First-principles data

Within B2GP-PLYP-D3(BJ)//ωB97X-D3(BJ), the gas-phase dissociation SnH2(NMe2)2 → SnH(NMe2)2 + H (remark: not checked against measurements) is found to have a BDE(0 K) of 2.86 eV. SiCl3OCH(CH2N(CH3)2)(CH3) adsorbed on a silicon-terminated NiSi2(111) slab was studied in RPBE//rev-vdW-DF2 (remark: the same calculation in rev-vdW-DF2 missed its lab check), where its Ead (negative = bound) equals 0.16 eV and its formation energy (against CH4(g), NH3(g), H2O(g), SiH4(g), HCl(g) and H2(g)) equals 3.16 eV.